bare GaP(110) surface, etch step (*Cl)(*PCl)GaCl2 → the surface without it + GaCl3(g) (GaCl3 leaving; once the site has reacted with 3 Cl2), 1.25 nm² supercell by ωB97M-V//r2SCAN+rVV10 (remark: not checked against measurements; no saddle was found) → reaction barrier 1.26 eV, overall energy barrier, desorption included (largest energy rise from any state to any later state) 1.26 eV
one additional B atom incorporated in an amorphous TiN matrix, in one cell, at the highest saddle of the easiest endless path, with nearby atoms N 1.37, Ti 2.05, Ti 2.07, Ti 2.14 Å away by r2SCAN meta-GGA (remark: a learned potential made the glass) → B Bader charge 0.24 e, est. partial vol. of B 7.8 Å^3, maximum host-atom displacement (N atom) 0.37 Å